Simulation summary

rev-vdW-DF2 predicts that GaI in Cmcm, no. 63 has an energy to give off solid I of 0.79 eV per I atom.
r2SCAN+rVV10 predicts that SnRb$_{2}$I in I$\bar{4}$2m, no. 121 (remark: the crystal is unstable) has an energy to give off solid I of 3.19 eV per I atom.
r2SCAN+rVV10 gives PtSr$_{3}$I$_{4}$ in P6$_{3}$/m, no. 176 (remark: the crystal is unstable) an energy to give off solid I of 2.12 eV per I atom.
rev-vdW-DF2 predicts that Ta$_{3}$I$_{4}$Cl$_{3}$ in Pa$\bar{3}$, no. 205 has an energy to give off solid I of 0.63 eV per I atom.
rev-vdW-DF2 gives Ta$_{3}$Cs$_{2}$I$_{6}$Cl$_{3}$ in C2/m, no. 12 (remark: the crystal is unstable) an energy to give off solid I of 0.43 eV per I atom.
r2SCAN+rVV10 gives ZrMg$_{2}$I$_{6}$ in P3m1, no. 156 (remark: the crystal is unstable) an energy to give off solid I of 1.40 eV per I atom.
r2SCAN+D4 predicts that La$_{2}$TeI$_{2}$ in R$\bar{3}$m, no. 166 has an energy to give off solid I of 2.48 eV per I atom.
r2SCAN+rVV10 gives ThLiI$_{4}$ in P$\bar{1}$, no. 2 (remark: the crystal is unstable) an energy to give off solid I of 1.69 eV per I atom.
r2SCAN+rVV10 predicts that NbSe$_{2}$I$_{2}$ in C2/m, no. 12 has an energy to give off solid I of 0.18 eV per I atom and a mass that the first step gives off as I of 50.3 %.
optB86b-vdW predicts that InSr$_{3}$GeI$_{5}$ in P3m1, no. 156 (remark: the crystal is unstable) has an energy to give off solid I of 1.06 eV per I atom.
r2SCAN+rVV10 predicts that ScCaCs$_{2}$I$_{6}$ in P6$_{3}$/mmc, no. 194 (remark: the crystal is unstable) has an energy to give off solid I of 1.87 eV per I atom.
rev-vdW-DF2 predicts that CsSr3PtI5 in Pmmm (remark: the crystal is unstable) has an energy to give off solid I of 0.22 eV per I atom.
r2SCAN+rVV10 gives PtLa$_{6}$I$_{10}$ in P$\bar{1}$, no. 2 (remark: the crystal is unstable) an energy to give off solid I of 1.86 eV per I atom.
r2SCAN+rVV10 predicts that γ-PbCsI$_{3}$ in Pnma, no. 62 (remark: the crystal is unstable) has an energy to give off solid I of 1.12 eV per I atom.